DFT results

| crystal | space group | system | functional | result |
|---|---|---|---|---|
| In4GaP3Sb2 | Imm2 | - | revM11 | theoretical electronic band gap 5.06 eV |
| Nb4VC5 | C2/m | (110) facet, 5.9 Å thick layer | r2SCAN+SOC | DOS within ~0.2 eV of EF 0.490 states/eV per atom |